Crystal & Symmetry & System & Method & Remark & Result \\
\hline
a-SiO2 slab with a surface OH concentration of 4.1 per nm² & - & reaction O-H* + O-Sn(iPr)(NMe2)2* → (O)2Sn(iPr)(NMe2)* + HNMe2 (later ligand exchange; following O-H* + Sn(iPr)(NMe2)3 → O-Sn(iPr)(NMe2)2* + HNMe2; the grafted Sn is bonded to one O of the surface), simulation cell of area 1.45 nm² & HSE06-D3(BJ)//r2SCAN+rVV10 & r2SCAN+rVV10 missed its lab check on barriers; may be largely strain; one patch of a glass that a learned potential made & barrier height ΔE‡ 0.29 eV; ΔE‡_rev (adsorbed products → TS) 0.39 eV; overall activation energy (maximum energy increase from any state to any later state, including desorption) 0.67 eV \\
aqueous conversion of [CuBr2(H2O)3] (square pyramidal, doublet) to [CuBr2(H2O)2] (square planar, doublet) & - & water gained or lost referenced to the liquid & PBE0-D3(BJ)/SMD//B3LYP-D4 with no outer waters & not checked against measurements & standard ΔG at 25 °C -1.6 kJ/mol \\
the reaction Al(C2H5)3* → Al(C2H5)2* + C2H5* on Al-terminated γ-TiAl(110) precovered with 8.8 CH3 per nm² & - & 1.37 nm² cell & harmonic transition-state theory on r2SCAN+rVV10//rev-vdW-DF2 & the same calculation in rev-vdW-DF2 missed its lab check on clean surfaces' barriers; the layer has a lower arrangement that the search missed; the surface itself rearranges; the search may have missed a lower arrangement of the layer; may include a further rebuilding of the surface; the layer is metastable; the slab's lower magnetic state isn't used; may be too fast, as any rise to the separated fragments isn't counted & log10 of the reactive uptake coefficient at 300 °C, excluding site blocking by the layer -11.0 \\
monoclinic HfO2 & P21/c & nearest-neighbor S_O–Ta_Hf pair, charge 0, spin 1/2, on the O site with 3 Hf at a mean 2.08 Å, about C1 symmetry, nucleus: S with 1 Ta at 2.32 Å, 2 Hf at 2.38 to 2.53 Å and 1 O at 2.66 Å, part of the defect, 2.32 Å from the atom with the most spin & HSE06 & - & Voronoi spin population of the atom 0.031 electrons; local s-channel spin population (PAW-sphere projection) -0.002 electrons; PAW-sphere p spin population of the atom -0.007 electrons; Nd↑ − Nd↓ in the atom's PAW sphere 0.010 electrons \\
Si(100)-2×1 fully covered by F-Si-Si-F dimers & - & one impact of a neutral 25 eV Kr atom, normal incidence, aim point 0.1 Å from the highest-lying Si, line–atom distances 0.59 Å (F, 1.5 Å above top) and 0.10 Å (Si, at top), 0 K slab & PBEsol on r2SCAN geometries & not checked against measurements; one trajectory, not a mean & net energy change of the relaxed slab plus any departed species at rest, relative to the pristine slab and the free projectile 5.69 eV \\
monoclinic ZrO2 & P21/c & point defect Sr_Zr, charge -1, spin 1/2, about C1 symmetry, nucleus: Zr with 7 O at 1.98 to 2.34 Å, 2.11 Å from the atom with the most spin & DD-PBE0 on HSE06 geometries & this charge is never the stable one; the isotropic part lacks core polarization & ⁹¹Zr dipolar hyperfine term T (A∥ = a_iso + 2T) -1.05 MHz \\
CF3C(O)2CC(CF3)O adsorbed on Ir(100) & - & - & RPBE//rev-vdW-DF2 & the same calculation in rev-vdW-DF2 missed its lab check & energy of formation from H2O(g), CH4(g), HF(g) and H2(g) 12.98 eV \\
non-crystalline InGaZnO4 formed by cooling at 270 kelvin per picosecond & - & O atom (bonded to 2 In and 1 Zn; 3.93 Å from the defect) at interstitial H (charge +1; as a hydroxyl; nearest metals Zn at 2.3 Å, Zn at 2.6 Å, In at 2.7 Å, Ga at 2.7 Å and Zn at 2.7 Å) & r2SCAN & not checked against measurements; a learned potential made the glass; without the cell's charged background, about 0.2 eV higher per unit of positive charge; with the core hole its sign may differ & initial-state contribution to the O 1s binding energy shift from the average over O atoms in the defect-free film -0.40 eV; change in the atom's initial-state O 1s binding energy on introducing the defect 0.04 eV \\
ZrSi2 & Cmcm & F_i migration, highest-energy transition state of (010) in-plane migration, F with 2 Si and 1 Zr neighbors & r2SCAN & - & Bader charge on F -1.02 e; V_Bader(F) 9.6 Å^3 \\
RuOF4 + SiH2Cl2 → RuO(SiHCl2)F3 + HF (silylation, gas phase) & - & - & ωB97M-V//ωB97X-D3(BJ) & not checked against measurements & activation enthalpy at 298 K relative to the separated reactants on the singlet surface 132.6 kJ/mol \\
gas-phase reaction Hf(CH3O)(MeCp)2(CH3) + cyclo[CH2SiH2CH2SiH2] → Hf(CH2SiH2CH2SiH2(cyclo[CHCHCHCHC(CH3)]))(CH3O)(MeCp)(CH3) & - & second reactant: a molecular model of a carbosilane ring of two Si; surface modeled: a low-k organosilicate & PW6B95-D3(BJ)//ωB97X-D3(BJ) & not checked against measurements & enthalpy change of the reaction at 298 K 53.2 kJ/mol \\
Cu & Fm-3m & Co impurity on the (100) surface, unreconstructed vicinal (9 -1 1) surface, steps along [011], terrace width 11.4 Å, one Co per 7.6 Å of step length, relative to Co substituting for a surface-layer Cu atom at the terrace center & LDA on rescaled PBEsol geometries & not checked against measurements & site energy for substitution of a step-edge Cu atom 0.07 eV; relative energy of the solute on a first-layer Cu lattice site at the base of the step -0.28 eV; energy of the adatom site at the step, with the extra Cu atom at its bulk chemical potential 0.54 eV; energy of the terrace adatom site, with the extra Cu atom at its bulk chemical potential 1.11 eV \\